Simulation summary

When aqueous HF₂⁻ attack on the Sn-O bond joining Sn(OH)₃ and OSn(OH)₂CH₃ in a tin-oxo resist cluster model (3 additional explicit H₂O, etchant at 1 mol L⁻¹, path starting with binding of the new group at the metal center) is calculated with ωB97M-V/SMD//B3LYP-D4 (remark: this method missed its lab check; the metal has fewer neighbors than in many solids, so may react far more easily than its film; the metal may hold too few waters; ωB97M-V's barriers on metals are below measured ones; forms with a further bridge, which can be much lower, were left out), the Gibbs energy barrier at 25 °C (largest rise from the reactants or any minimum reached first) is 42.8 kJ/mol and the log10 of the Eyring rate per bond in s⁻¹ (25 °C, 1 mol/L of etchant) is 5.3. We ran GGA-PBEsol on diffusion of the Co vacancy along the Σ11 (113)[1-10] symmetric tilt grain boundary in fluorite CoSi2 (remark: not checked against measurements) and found that its migration barrier (along [1-10]) is 2.01 eV. We ran binary-encounter-Bethe (BEB) theory on G0W0 levels//ωB97X-D3(BJ) on gaseous Mo(NtBu)(OH)2 (name: (tert-butylimido)dihydroxomolybdenum) (remark: not checked against measurements; a ground state's spin is unsure) and found that its peak total electron-impact ionization cross section is 23.8 Å² and its electron energy at the peak of the ionization cross section is 76 eV. When a defect pair of antisite C on the Si sublattice and F replacing C in 4H-carborundum (4H polytype, charge -1, on the C site with 4 Si at 1.88 to 1.90 Å and the Si site with 4 C at 1.89 to 1.90 Å, atom: Si with 1 F at 1.62 Å and 3 C at 1.83 to 1.86 Å, 1.6 Å from the defect) is calculated with r2SCAN ΔSCF (remark: such values missed their lab check; the frozen core may make Si's shifts 10 to 20% too large), the core-level Si 2p binding-energy shift (relative to the same site in the perfect crystal) is 0.40 eV, the core-level Si 2p binding-energy shift (relative to the mean over Si's sites in the perfect crystal) is 0.38 eV, the initial-state part of the Si 2p shift (relative to the same site in the perfect crystal) is 0.22 eV and the final-state (screening) part of the Si 2p shift (relative to the same site in the perfect crystal) is 0.18 eV. We ran TASK on a missing indium atom near the interface of In₀.₅Ga₀.₅As coherently grown on InP(001) (depth 5.1 Å in In₀.₅Ga₀.₅As from interface 1, 4 As nearest neighbours) (remark: one site in one model; a metastable level in HSE06; the defect moves or rebonds away from this site; the same calculation in HSE06 missed its lab check) and found that its transition level above valence band of In0.5Ga0.5As (+3/+2) is 0.12 eV. When the SiH₃ adsorbate on a tetragonal WSi₂(112) slab with Si termination and a pre-existing Si adlayer of 7.2 atoms/nm² (lateral cell area: 1.24 nm²) is calculated with optB88-vdW//rev-vdW-DF2 (remark: the same calculation in rev-vdW-DF2 missed its lab check on clean surfaces; the surface itself rearranges; an adsorbed state may be short-lived), the change in adsorption energy from the clean surface (positive if weaker) is 0.16 eV. We ran RPBE on rescaled r2SCAN geometries on a substrate-free layer, 3.08 nm thick, parallel to the (001) plane of diplatinum silicide in I4/mmm (21 atomic layers, symmetric Si termination) (remark: not checked against measurements) and found that its excess energy over the bulk crystal (0 K, surplus atoms referred to diamond Si) is 0.051 eV/atom and its excess energy per nominal surface area (0 K, surplus atoms referred to diamond Si) is 0.79 J/m². We ran HSE on an O vacancy near the interface of HfO2 on GaN(0001) (1.5 Å into the amorphous HfO2 from interface 2, the N face, (000-1), of GaN against HfO2, at a site bonded to 3 Hf) (remark: one site in one model) and found that its net spin moment (charge state -1) is 1 μB, its shortest distance across the vacancy, Hf-Hf (charge state -1) is 2.97 Å and its largest Hirshfeld spin of one atom, on Hf (charge state -1) is 0.46 μB.